Compound	Symmetry	Functional	Remark	top zone-centre optical mode [cm⁻¹]
hexagonal Ba3NAs	P63/mmc, hexagonal	HISS	without LO-TO splitting	488